| Crystal | Symmetry | Method | Result |
|---|---|---|---|
| InGaTeSe | P3m1 | r²SCAN+rVV10 | stiffness matrix element C11 69.6 GPa; stiffness matrix element C12 18.6 GPa; stiffness matrix element C13 13.7 GPa; stiffness matrix element C33 27.2 GPa; stiffness matrix element C44 10.2 GPa; stiffness matrix element C14 5.7 GPa |
| Co1 Pd1 Sc2 | P4/mmm, No. 123 | r2SCAN meta-GGA | stiffness matrix element C11 186 GPa; stiffness matrix element C12 77.8 GPa; stiffness matrix element C13 73.8 GPa; stiffness matrix element C33 187 GPa; stiffness matrix element C44 52.9 GPa; stiffness matrix element C66 58.8 GPa |
| Bi4 Mg2 Sr3 | C2/m, No. 12 | r²SCAN+rVV10 | stiffness matrix element C11 59.2 GPa; stiffness matrix element C12 20.1 GPa; stiffness matrix element C13 16.6 GPa; stiffness matrix element C22 62.7 GPa; stiffness matrix element C23 30.8 GPa; stiffness matrix element C33 55.7 GPa |
| C16H12Ag2N8 | P-1 | r²SCAN+rVV10 | stiffness matrix element C24 1.7 GPa; stiffness matrix element C25 -6.2 GPa; stiffness matrix element C26 -2.0 GPa; stiffness matrix element C34 -0.1 GPa; stiffness matrix element C35 -8.1 GPa; stiffness matrix element C36 0.7 GPa |